First-principles data

PET-MAD-S 1.6 (machine-learned potential) predicts that NbMoN2 in P-3m1 has a bulk modulus B_0 of 300 GPa.

SevenNet-0 (machine-learned potential) gives TiNbC in P3m1 a bulk modulus B_0 of 169 GPa.

PET-OMat-S (machine-learned potential) predicts that La2NiVO6 in P4/mmm has a bulk modulus B_0 of 165 GPa.

PET-OMat-S (machine-learned potential) gives nickel niobate in P-1 a bulk modulus B_0 of 86 GPa.